crystal	space group	theory	result
Ca2MnO4	I4/mmm	DFT-r2SCAN	theoretical band gap 1.38 eV
Bi3In5	No. 140	DFT-r2SCAN	redness a* less yellowness b* -1.7